{"compound": "amorphous GaZnO_x (Ga/Zn = 1/2)", "system": "10 non-hydroxyl O atoms (those within 4 Å of the defect) at interstitial H (charge -1; as a hydroxyl; nearest metals Zn at 2.4 Å, Zn at 2.4 Å, Zn at 2.7 Å, Zn at 2.9 Å and Ga at 3.3 Å)", "method": "r2SCAN", "remark": "not checked against measurements; a learned potential made the glass; metals trap two of the electrons, and in HSE06 such forms are almost never as stable as charge +1; includes a lasting rearrangement of the glass; without the cell's charged background, about 0.2 eV higher per unit of positive charge", "average O 1s XPS binding-energy shift (initial-state approximation, referenced to the same atoms without the defect) [eV]": -0.01}
{"compound": "bare, distorted (100) surface of cubic TaN", "system": "F atom (bonded to C; F-C 1.42 Å; one of 3 alike) of intact adsorbed hexafluorobutadiene, θ = 0.65 nm⁻²", "method": "PBEsol ΔSCF on r²SCAN+rVV10 geometries", "remark": "its lab check passed, but had no case like this; the thin slab distorts; the surface is metastable, as it has a lower form; the slab is probably too thin, so it may be 0.4 eV off; at best metastable, as a reacted form is lower", "EB(F 1s) (EF = 0, calibrated to one experimental line) [eV]": 686.30}
{"compound": "α-cristobalite SiO2(101) with 4.9 single silanols per nm²", "system": "band of the Si-O stretch of OH bonded to Hf and Si (mixed with the torsion of OH bonded to Si; 2 modes per cell) at the reacting site before the step Hf-O-H* + SiH(NMe2)3 → Hf-O-SiH(NMe2)2* + HNMe2 (earlier: HfCl4 binds at O-H and loses Cl as HCl, then H2O replaces the grafted group's Cl with OH, releasing HCl (three times)), 1.6 nm² cell", "method": "PBEsol", "remark": "not checked against measurements", "out-of-plane IR intensity per cell [km/mol]": 55}
{"compound": "near-interface Si vacancy, SiO₂ on relaxed (001) Si₀.₅Ge₀.₅", "system": "0.8 Å into the Si0.5Ge0.5 from interface 2, at a site bonded to 1 Ge + 2 O + 1 Si", "method": "r2SCAN", "remark": "one site in one model; one charge is only metastable; the defect moves or rebonds away from this site; the same calculation in HSE06 missed its lab check", "E(0/-1) − EV, with EV of Si₀.₅Ge₀.₅ [eV]": -0.01}
{"compound": "1L MoS₂ covered by amorphous HfO₂", "system": "S atom (bonded to 3 Mo at 2.35 to 2.37 Å; 3.1 Å from the defect's centre; 1.5 Å into the monolayer MoS2 from the other interface) at an S vacancy (charge -1; spin moment 1 μB; 1.5 Å into the monolayer MoS2 from the interface) in a stack", "method": "HSE06 on HSE06+D3(BJ) geometries", "remark": "one small model of the interface", "ground-state IAO charge of S [e]": -0.18}
{"compound": "polar orthorhombic HfO₂", "space_group": "Pca2₁, #29", "system": "Feᵢ defect", "method": "r²SCAN with HSE06 band edges", "remark": "a lower state may be missing; less sure for a partly filled d or f shell; the host's gap may be too narrow", "(−/2−) defect level above the top of the valence band [eV]": 5.37, "(−/2−) defect level below the bottom of the conduction band [eV]": 0.72}
{"compound": "wurtzite AlN", "space_group": "P6₃mc, #186", "system": "nearest-neighbor B_Al–S_N pair, minimum-energy configuration at every charge state", "method": "HSE06", "remark": "not checked against measurements", "ΔV_rel (q = +1, EF = EV) [Å^3]": 1.9, "relaxation volume for q = +1, EF at the CBM [Å^3]": 8.9, "dE_f/dε_∥ ((001) biaxial strain, tension positive, charge state +1, EF = E_VBM) [meV/%]": 49, "strain derivative of the defect formation energy for uniaxial stress along [100] (tensile strain positive), charge state +1, EF at the VBM, minimum over defect orientations [meV/%]": -2, "max ∂E_form/∂ε for [100] uniaxial stress, tension positive, maximum taken over orientations, charge state q = +1, εF = VBM [meV/%]": 57}
{"compound": "dissociation of adsorbed cyclo[CH(SiCl)CHCHCHCH] into adsorbed cyclo[CH(Si)CHCHCHCH] and adsorbed Cl on the Si-terminated (210) surface of HfSi (cell axes ordered b < c < a)", "method": "harmonic transition-state theory on r²SCAN+rVV10//rev-vdW-DF2", "remark": "the same calculation in rev-vdW-DF2 missed its lab check on barriers", "log10 k_fwd (s⁻¹) at 200 °C": 10.2, "log10 k_fwd (s⁻¹) at 300 °C": 10.6, "log10 k_fwd (s⁻¹) at 400 °C": 10.9, "lg(k_rev/s⁻¹) at 300 °C, site-normalised, unit coverages": 11.7}
{"compound": "SiH3N(CH3)2 adsorbed on Ni/Si-terminated NiSi(111) precovered with 8.6 CO per nm²", "system": "1.16 nm² cell", "method": "rev-vdW-DF2", "remark": "the surface itself rearranges", "q_ads (Bader) [e]": 0.10, "adsorption-induced work function shift Δφ [eV]": -0.46, "highest harmonic wavenumber of the adsorbate [cm⁻¹]": 3021}
{"compound": "interstitial O atom in the vicinity of the a-HfO₂/a-SiO₂ interface", "system": "within amorphous SiO₂, 4.0 Å off interface 1, attached to 2 O in charge state q = +2, to 3 Hf in charge state q = -2", "method": "HISS", "remark": "one site in one model; the defect moves or rebonds away from this site; not converged with the cell's size; its depth differs with its charge; the same calculation in HSE06 missed its lab check", "U_eff (q = -1) [eV]": -0.94}
{"compound": "aqueous cleavage of the Si-O bond of Si(OH)2-O in the ring Si(OH)2O(SiH2O)4 (a cluster model of SiO2) by HO2⁻ (keeping its O-O bond)", "system": "3 additional explicit H₂O, etchant at 1 mol L⁻¹, associative reaction path", "method": "r²SCAN-D4/SMD//B3LYP-D4", "remark": "this method missed its lab check", "largest free energy barrier at 25 °C measured from the reactants or any preceding minimum [kJ/mol]": 55.0, "common logarithm of the transition-state theory (TST) rate per bond per second in 1 molar etchant at 25 °C": 3.2}
{"compound": "OH-terminated bixbyite In₂O₃(111) with a bridging OH density of 3.4 nm⁻²", "system": "O atom (in C4H13N2OSn; bonded to H and Sn) of the adsorbed product of the step O-Sn(NMe2)3* + H2O → O-Sn(NMe2)2(OH)* + HNMe2 (earlier: Sn(NMe2)4 binds at O-H and loses NMe2 as HNMe2), θ = 0.56 nm⁻²", "method": "PBEsol ΔSCF on r²SCAN+rVV10 geometries", "remark": "not checked against measurements; the product may have lower forms", "O 1s core-level shift with respect to O bound to 2 H atoms in gaseous H₂O [eV]": -4.70}
{"compound": "interstitial O near the Si₄O₅N₂/Si(001) interface", "system": "1.4 Å into the Si from interface 1, bonded to 2 Si at charge 0, Fermi level at the VBM of Si, against O2 molecules", "method": "r2SCAN", "remark": "one site in one model; the defect moves or rebonds away from this site; not checked against measurements", "E_form(q = 0) [eV]": -4.20}
{"compound": "hydroxylated α-phase Al₂O₃(0001) at 15.3 bridging OH per nm²", "system": "reaction O-H* + Si(NCO)4 → O-Si(NCO)3* + HNCO (first ligand exchange), 1.37 nm² supercell", "method": "RPBE//r²SCAN+rVV10", "remark": "r2SCAN+rVV10 missed its lab check on barriers", "Ea as the largest rise from a minimum to a saddle point [eV]": 0.97, "ΔE‡ relative to separated reactants [eV]": 1.30, "reverse barrier, largest rise from a minimum to a saddle [eV]": 0.88, "overall kinetic barrier (largest E_later − E_earlier over all pairs of states, counting desorption) [eV]": 1.30}
{"compound": "ordered In₀.₁₂₅Al₀.₈₇₅N", "space_group": "Cm, #8", "system": "Li_Al defect, ordered alloy, Wyckoff position 2a, coordinated by 4 N at an average distance of 1.91 Å", "method": "r²SCAN with HSE06 band edges + a polaron self-interaction correction", "remark": "a lower state may be missing; such peaks were too low in GaN", "PL band maximum ħω_max for radiative capture of a CBM electron in charge state -1 [eV]": 1.88}
{"compound": "NbSi₂", "space_group": "P6₂22, #180", "system": "Ag diffusion via vacancies, occupying the Nb lattice site, associated with a missing Nb atom", "method": "r2SCAN", "QB(Ag, TS) from Bader charge analysis [e]": -0.23, "transition-state silver magnetic moment [μB]": 0, "V_rel (saddle point) [Å^3]": 6.4, "nearest silver-silicon distance at the transition state [Å]": 2.59, "nearest silver-niobium distance at the transition state [Å]": 3.02}
{"compound": "OsSi", "space_group": "Pm-3m, #221", "system": "freestanding 1.91-nm-thick (100)-oriented thin film, 13 atomic layers, symmetric Si termination", "method": "RPBE on rescaled r²SCAN geometries", "remark": "not checked against measurements", "energy ΔE above the bulk crystal at T = 0 K with diamond-phase Si as the reservoir for atoms in excess of stoichiometry [eV atom⁻¹]": 0.161, "surface energy per nominal area at 0 K (excess atoms referenced to diamond-cubic Si) [J m⁻²]": 1.90}
{"compound": "P vacancy-H complex in the near-interface region of coherent In₀.₅Ga₀.₅As on (001) InP", "system": "InP side of interface 1, d = 2.3 Å", "method": "HISS", "remark": "one site in one model; a metastable level in HSE06; the same calculation in HSE06 missed its lab check", "E(+2/+1) − EV, with EV of In₀.₅Ga₀.₅As [eV]": 0.68, "E(+1/0) − EV, with EV of In₀.₅Ga₀.₅As [eV]": 0.27}
{"compound": "hydrogen interstitial defect in a-In-W-O, In/W = 5/1", "system": "site-averaged value", "method": "HISS", "remark": "a learned potential made the glass; not checked against measurements; leaves out levels buried in the valence band, so may be too shallow", "filled Kohn-Sham defect level relative to the conduction band minimum, charge -1, as a hydroxyl beside two trapped electrons [eV]": -1.87}
{"compound": "the gas-phase abstraction Ir(EtCp)(CO)2 + CH3 → Ir(cyclo[C(CH2CH2)CHCHCHCH])(CO)2 + CH4", "method": "r²SCAN-D4//ωB97X-D3(BJ)", "remark": "the same calculation in ωB97M-V missed its lab check on activation energies", "doublet TS enthalpy relative to isolated reactants (T = 298 K) [kJ/mol]": 39.3}
{"compound": "luzonite Ga₀.₇₅Al₀.₂₅As", "system": "Rh_Al defect, ordered phase of the alloy", "method": "HSE06", "remark": "less sure for a partly filled d or f shell; a lower state may be missing; a charge may not be stable", "(+/0) defect level above the top of the valence band [eV]": 0.54, "(+/0) defect level below the bottom of the conduction band [eV]": 1.13, "(0/−) defect level above the top of the valence band [eV]": 0.72, "(0/−) defect level below the bottom of the conduction band [eV]": 0.96}
{"compound": "otherwise H-covered Si(001)-2×1, with its top layer of Ge", "system": "reaction Ga(C2H5)2* → GaH(C2H5)* + C2H4(g) (β-hydride elimination; the group's β H atom goes to the Ga atom that bore the alkyl) at the two atoms of one dimer (Ge-Ga(C2H5)2 and Ge-H), 2.36 nm² supercell", "method": "rev-vdW-DF2//r²SCAN+rVV10", "remark": "not checked against measurements", "barrier height ΔE‡ [eV]": 1.27, "reverse barrier from the adsorbed products [eV]": 0.44, "overall kinetic barrier (largest E_later − E_earlier over all pairs of states, counting desorption) [eV]": 1.35}
{"compound": "gas-phase ion-pair formation e⁻ + SnCl3(OEt) → SnCl3⁻ + OEt⁺ (rearranged) + e⁻", "method": "CCSD(T)//ωB97X-D3(BJ)", "remark": "not checked against measurements", "Eth (thermochemical, 0 K) [eV]": 5.43}
{"compound": "H-terminated Si(100)-(2×1) (one H per dimer atom)", "system": "band of the Si-H stretch of SiH bonded to three Si (4 modes per cell) at the reacting site before the step Si-H* + Hf(OMe)4 → Si-Hf(OMe)3* + MeOH, cell area 1.2 nm²", "method": "PBEsol", "remark": "not checked against measurements; rough, from few k-points", "absolute IR intensity A per cell (E ∥ surface, both directions summed) [km/mol]": 75}
{"compound": "substrate-free Hf₀.₅Zr₀.₅O₂ film with a thickness of 6 cation layers, cut parallel to the (100) plane of the polar Pca21 crystal", "system": "polarization along c, Hf and Zr in alternating planes, 1×2 cell, clean surfaces, 2 Lu substituting for Hf and 1 O vacancy per 51 Å² cell, dopants in the central layers", "method": "PBEsol on r²SCAN+rVV10 geometries", "remark": "not checked against measurements; includes a rearrangement of a face; its sign can depend on which middle layer the dopants took", "Δ(ΔE_vac) on doping (higher minus lower vacuum-level face of the undoped film) [eV]": -0.35}
{"compound": "substrate-free ZrO₂ film with a thickness of 6 cation layers, cut parallel to the (100) plane of the polar Pca21 crystal", "system": "Ca-doped in the outermost cation plane, 1 Zr replaced and 1 O removed per 1×2 cell of 51 Å², no adsorbates, polar axis c", "method": "LDA on r²SCAN+rVV10 geometries", "remark": "not checked against measurements; the doped film is only metastable", "doping energy per Ca atom, rock-salt CaO source and m-ZrO₂ sink [eV per Ca]": -0.457, "change in vacuum-level discontinuity on dopant incorporation (surface near the dopants minus remote surface) [eV]": -0.67}
{"compound": "the reactant complex of the gas-phase protolysis Ta(OH)2I3 + H2O → Ta(OH)3I2 + HI", "system": "singlet", "method": "ωB97M-V//ωB97X-D3(BJ)", "remark": "not checked against measurements", "enthalpy at 298 K with respect to the infinitely separated reactants [kJ/mol]": -70.2}
{"compound": "wurtzite GaN", "space_group": "P63mc", "system": "As on N's site next to Mn on Ga's site, charge 0, spin 2, about C3v symmetry, nucleus: N with 3 Ga at 1.92 to 1.93 Å and 1 Mn at 1.99 Å, 1.99 Å from the atom with the most spin, mean of 3 alike", "method": "HSE06", "¹⁴N isotropic hyperfine coupling constant [MHz]": 0.20, "dipolar hyperfine coupling T of ¹⁴N (A∥ = A_iso + 2T) [MHz]": -0.37, "¹⁴N NQCC [MHz]": -1.20, "quadrupolar asymmetry parameter ηQ": 0.29, "N↑ − N↓ in the atom's Voronoi cell [electrons]": 0.041, "p-projected spin magnetization within the atom's PAW sphere [electrons]": 0.005}
{"compound": "rutile GeO2", "space_group": "P42/mnm", "system": "Sb on Ge's site next to a vacancy of Ge, in its lowest form at each charge", "method": "HSE06", "remark": "not checked against measurements", "ΔV_rel (q = -2, EF = EV) [Å^3]": 12.5, "relaxation volume for q = -2, EF at the CBM [Å^3]": -4.4}
{"compound": "gas-phase reaction LaCp2Me → LaCp2 + Me", "method": "a collision-limit estimate on ωB97M(2)//PBE0-D3(BJ)", "remark": "not checked against measurements", "log₁₀ of the upper-bound high-pressure-limit rate coefficient in s⁻¹ at 200 °C": -11.2, "log₁₀ of the upper-bound high-pressure-limit rate coefficient in s⁻¹ at 300 °C": -6.1, "log₁₀ of the upper-bound high-pressure-limit rate coefficient in s⁻¹ at 400 °C": -2.6}
{"compound": "product complex of the gas-phase ligand exchange MoCp2Cl2 + Si2H6 → MoHCp2Cl + SiH3SiH2Cl", "system": "in the singlet electronic state", "method": "PW6B95-D3(BJ)//ωB97X-D3(BJ)", "remark": "not checked against measurements", "enthalpy at 298 K with respect to the infinitely separated reactants [kJ/mol]": -68.3}
{"compound": "zinc-blende AlAs", "space_group": "F-43m", "system": "Si on Al's site next to a vacancy of As, in its lowest form at each charge", "method": "HSE06", "remark": "not checked against measurements", "algebraically smallest eigenvalue of Pij, the elastic dipole tensor, in the 0 charge state (positive if the crystal expands) [eV]": -17.1, "median of the three elastic dipole tensor eigenvalues for the defect with charge 0 (positive when the crystal tends to expand) [eV]": -17.1, "largest eigenvalue of the defect force-dipole tensor at charge 0 (positive when the defect expands the lattice) [eV]": 0.3}